Simulation summary

HfAg5 (P-62m) | DFT (LDA) | formation energy: -0.03 eV per atom